* Ta2HfN3 (P2/m): PET-OMat-S (machine-learned potential) ΔH_f -1.2 eV atom⁻¹
* BAlNSb (Pmm2): PBEsol ΔH_f -0.1 eV atom⁻¹
* AlInO3 (Pm-3m): r2SCAN (remark: doubtful: it includes the strain energy of another functional's geometry) ΔH_f -2.1 eV atom⁻¹
* pyrochlore Lu2Hf2O7 (Fd-3m): MACE-MPA-0 (machine-learned potential) ΔH_f -3.7 eV atom⁻¹
* Ti2CaBaO6 (Amm2): revPBE ΔH_f -3.1 eV atom⁻¹
* thallium tetrafluoroaluminate (I4/mcm): LDA (remark: doubtful: it includes the strain energy of another functional's geometry) ΔH_f -3.1 eV atom⁻¹
* Ag2HOI (Pnma): PBEsol ΔH_f -0.4 eV atom⁻¹
* Al2GaIn5P6Sb2 (Pm): PET-MAD-S 1.6 (machine-learned potential) ΔH_f -0.3 eV atom⁻¹